Simulation summary

Crystal & Symmetry & System & Method & Mean atomic volume [Å³ per atom] \\
\hline
Al2NP & R3m & at 2.5 GPa & r2SCAN & 14.7 \\